Q: What does rev-vdW-DF2 give for GeSb2Se2Te2 (R3m)?
A: The mean atomic volume is 28 Å^3/atom.

Q: What does r2SCAN+rVV10 give for PdNiGeSi(001) surface (P21) (5.6 Å slab)?
A: The work function φ is 4.7 eV.

Task: estimate the DFT (PBEsol) result for PtPdZn2(001) surface (Cmcm) (4.0 Å slab).
Answer: surface energy γ 1.7 J/m^2

Q: What does PET-OMat-S (machine-learned potential) give for the (110) surface of CoAgAl2 (P4/mmm) (6.1 Å film)?
A: The surface energy γ is 1.4 J/m^2.

Task: estimate the DFT (PBEsol) result for zinc blende Si0.5Ge0.5.
Answer: polycrystalline P-wave velocity 6.324 km/s, transverse elastic wave velocity in the polycrystal 3.819 km/s and Debye temperature (elastic) 453.8 K

Q: What does PET-OMat-S+D3(BJ) (machine-learned potential) give for a tellurium substitutional on selenium (next to 1 Bi and 2 Sb) in BiSbSe2I2 (Pmn21) (substitution level 1/8)?
A: The substitution energy is 0.3 eV.

Q: What does revTPSS give for Ga2AlAs3 (Imm2) (remark: doubtful: it includes the strain energy of another functional's geometry)?
A: The formation enthalpy is -0.3 eV atom⁻¹.

Q: What does PET-OMat-S (machine-learned potential) give for PdPtTe2(010) surface (P21/m) (4.0 Å slab)?
A: The surface energy γ is 0.5 J/m^2.

Q: What does MS2 give for ordered GaP0.25As0.75(010) surface (Cm) (6.0 Å slab)?
A: The VBM depth below vacuum is 5.3 eV.

Task: estimate the HSE06@PBE result for the (0001) surface of β-Ge3N4 (P63/m) (4.7 Å film).
Answer: E_vac − E_CBM 5.6 eV

Task: estimate the DFT (PBEsol) result for PdNiGe2(100) surface (Pmn21) (7.0 Å slab).
Answer: surface energy γ 1.5 J/m^2

Task: estimate the DFT (PBE) result for MnFe6 (C2/m).
Answer: formation enthalpy 0.0 eV atom⁻¹

Task: estimate the RPBE result for InAlO3(010) surface (Cc) (6.1 Å slab) (remark: doubtful: it includes the strain energy of another functional's geometry).
Answer: surface energy γ 1.1 J/m^2

Q: What does r2SCAN meta-GGA give for a neutral nitrogen vacancy (next to 2 Si) in Hf3Si3N8 (R3) (28-atom simulation cell, with respect to the elemental phases) (remark: doubtful: it includes the strain energy of another functional's geometry)?
A: The ΔEf is 4.1 eV.

Task: estimate the PW91 result for rokühnite (H4FeO2Cl2).
Answer: maximum spin magnetic moment on a single atom 3.469 Bohr magnetons

Task: estimate the DFT (PBEsol) result for a neutral indium vacancy (site 2 of 5) in Lu2LaIn5Ga4 (Pmm2) (24-atom simulation cell, with respect to the elemental phases).
Answer: ΔEf 1.0 eV

Q: What does SevenNet-l3i5+D3(BJ) (machine-learned potential) give for BeF2(10-11) surface (P6222) (6.6 Å slab)?
A: The surface energy γ is 0.7 J/m^2.

Task: estimate the DFT (PBEsol) result for a neutral arsenic vacancy (site 1 of 2) in Cu6As2P3Br3 (R3) (supercell of 28 atoms) (remark: doubtful: the moment doesn't fit the electron count, so bands are partly filled on this k-mesh).
Answer: calculated widest DOS gap near the Fermi level EF 0.259 eV and calculated energy gap between occupied and unoccupied states 0.000 eV

Q: What does revPBE give for the (100) surface of HfO2 (P42/nmc) (3.5 Å film) (remark: doubtful: it includes the strain energy of another functional's geometry)?
A: The surface energy γ is 0.7 J/m^2.

Q: What does DFT (PBEsol) give for YScO3(11-20) surface (R3c) (5.5 Å slab)?
A: The E_vac − E_CBM is 2.5 eV.

Task: estimate the rVV10 result for ordered W0.25Mo0.75Se1.5Te0.5 (P3m1).
Answer: calculated widest DOS gap near the Fermi level EF 0.376 eV and calculated energy gap between occupied and unoccupied states 0.376 eV

Q: What does DFT (PBE) give for an isolated sheet of W2MoS5Se?
A: The calculated widest DOS gap near the Fermi level EF is 1.690 eV and the calculated energy gap between occupied and unoccupied states is 1.690 eV.

Q: What does PET-OMat-S (machine-learned potential) give for the (001) surface of NiAl (Pmmn) (10.2 Å film)?
A: The surface energy γ is 1.2 J/m^2.

Q: What does DFT (PBE) give for orthorhombic Ti3Sn(001) surface (4.7 Å slab)?
A: The surface energy γ is 1.5 J/m^2.